Calculated properties

compound & symmetry & case & method & remark & result \\
\hline
Mn$_2$Ge & No. 194 & Ge–Mn antisite pair, charge: 0 & r2SCAN & - & E$_f$ (close antisite pair) 1.55 eV \\
Zr$_3$PbO(001) surface & No. 63 & Zr-terminated, with O beneath and, on the other side, ZrPb-terminated, with Zr beneath & r2SCAN & - & mean surface excess energy per unit area 1.48 J m-2; azimuthally averaged mean surface stress (tensile > 0) 3.3 N/m \\
SrSc0.5Tb1.5S4 & Pnma & random alloy & HSE06 & 4f levels left out & computed bowing parameter b of the energy gap 0.01 eV \\
K$_2$Mg(CO$_3$)$_2$·4H$_2$O(10$\bar{2}$) surface & No. 14 & H-terminated, with K beneath & r2SCAN+rVV10 & - & surface formation energy 0.39 J m-2 \\
wurtzite beryllium telluride & - & interstitial Te & HSE06 & - & transition level ε(1+/2+) measured from the VBM 0.07 eV; transition level ε(1+/2+) measured down from the CBM 2.85 eV; transition level ε(0/1+) measured from the VBM 0.17 eV; donor ionization energy (0/1+) 2.75 eV; transition level ε(2-/0) measured from the VBM 2.30 eV; transition level ε(2-/0) measured down from the CBM 0.61 eV \\
Sr$_3$W$_2$O$_9$ & No. 15 & H in an interstitial position & r2SCAN with HSE06 band edges & - & number of unpaired electrons (q = +1) 0.00; number of unpaired electrons (q = 0) 1; number of unpaired electrons (q = -1) 0.00 \\
YNiAl3 & Pnma & (100) surface, ending in Y over Al & r2SCAN & - & average surface stress (f$_{xx}$ + f$_{yy}$)/2 (positive in tension) 1.8 N/m \\
Cd$_4$Te$_3$Se & No. 25 & interstitial Te & r2SCAN+rVV10 with HSE06 band edges & - & ZPL (e⁻ capture at q = +1) 1.23 eV; d$_{FC}$ (electron capture, initial charge state +1) 0.25 eV; avg. phonon energy (e⁻ capture at q = +1) 15 meV; Huang–Rhys factor (lower bound) for electron capture in the +1 charge state 16.9; classical barrier height E$_b$ for radiationless electron capture at defect charge +1 0.98 eV; vertical emission energy for radiative electron capture by the +1 state 0.98 eV \\